When orthorhombic Hf₂Te₂HF₃ (Fmmm, orthorhombic) is calculated with PBE, the ΔE_mix vs. P4/mmm HfTeF₂ and P4/mmm HfTeH₂ is 6.078 meV atom⁻¹.